First-principles data

formula & symmetry & case & theory & remark & result \\
\hline
Ti8N9 & C2/m, No. 12 & (001) face & r2SCAN meta-GGA & - & specific surface energy 1.17 J/m² \\
Y3AuO6 & Cmmm, No. 65 & (131) face & DFT (PBEsol) & - & specific surface energy 1.23 J/m² \\
KTh2Te3 & P-3m1 & (0001) surface & r2SCAN meta-GGA & - & work function Φ 1.33 eV \\
Dy2Mg2NiCuBi4 & R3m, No. 160 & - & HSE06+D3 & - & formation enthalpy -0.62 eV atom⁻¹ \\
Ca3(BO3)P & P63/mmc & - & r2SCAN meta-GGA & - & formation enthalpy -2.60 eV atom⁻¹ \\
TiTaAuB & Cmcm, No. 63 & (010) face & r2SCAN meta-GGA & on (010), O next to Ti, H to Au and Ti & H2O dissociation barrier starting from the gas-phase molecule at the r2SCAN level 0.83 eV; r2SCAN H2O* dissociation barrier 1.11 eV; ETS(H2O dissociation, r²SCAN) 0.83 eV; adsorption energy ΔE_ads of H2O dissociated into neighboring fragments, calculated with r2SCAN -0.42 eV \\
Ga5V4O16(AsO4)·H2O & P1, No. 1 & - & r2SCAN meta-GGA & - & total magnetic moment per atom 0.00 μB per atom \\
MnRhB2 & P21/c & (100) surface & r2SCAN meta-GGA & - & work function Φ 5.11 eV \\
Ru3Ta4O14 & P42/mnm, No. 136 & - & r2SCAN meta-GGA & - & volume per atom 11.3 Å³ per atom \\
Rb2AsI5 & I4mm, No. 107 & - & HSE06 hybrid DFT & - & calculated band gap Eg 2.61 eV \\
Na2CrO4 & R-3 & - & r²SCAN+U & - & calculated band gap Eg 3.25 eV \\
Mg3HgTe4 & I-42m & - & r²SCAN+rVV10 & - & total magnetic moment per atom 0.00 μB per atom \\